DFT results

α-cristobalite SiO2(101) with a single-silanol density of 4.9 nm⁻², band of the O-H stretch of hydrogen-bonded OH bonded to Hf and Si (one mode per cell) at the reacting site before the step O-HfCl3* + NH3 → O-HfCl2(NH2)* + HCl (earlier: HfCl4 binds at O-H and loses Cl as HCl), 1.6 nm² cell
functional: DFT (PBEsol)
remark: such values missed their lab check in r2SCAN+rVV10
harmonic wavenumber: 3267 cm-1

N2H4* decomposition to 2 NH2* on the acetylacetonate-covered Ru(0001) surface (2.5 ligands/nm²), 1.59 nm² cell, acac: acetylacetonate
functional: harmonic transition-state theory on r2SCAN+rVV10//rev-vdW-DF2
remark: the same calculation in rev-vdW-DF2 missed its lab check on clean surfaces' barriers
log10 of the forward rate constant in s⁻¹ (200 °C): 6.2
log10 of the forward rate constant in s⁻¹ (300 °C): 7.5
log10 of the forward rate constant in s⁻¹ (400 °C): 8.4
log10 of the backward rate constant in s⁻¹ (300 °C, per site at unit coverages): -6.4

low-density amorphous InGaZnO4 (4.75 g/cm³), Zn atom (bonded to 4 O at 1.85 to 2.05 Å), defect-free, quenched sample 8
functional: LAK on r2SCAN geometries
remark: such values missed their lab check; a learned potential made the glass
quadrupole coupling C_Q of ⁶⁷Zn: 31.7 MHz

molybdenum (Im-3m), S substituting for Mo at the (112) coherent twin boundary
functional: r2SCAN meta-GGA
Bader charge of S (on the site nearest the fault plane): -1.06 e
distance from S to its nearest atom (on the site nearest the fault plane): 2.568 Å
Bader charge of S (far from the fault): -1.05 e
distance from S to its nearest atom (far from the fault): 2.573 Å
relaxation volume (far from the fault): -3.1 Å³